Calculated properties

When the (100) surface of Pt2GeSi (Pmn21) (3.6 Å film) is calculated with PW91 (remark: doubtful: it includes the strain energy of another functional's geometry), the E_surf is 0.86 J/m².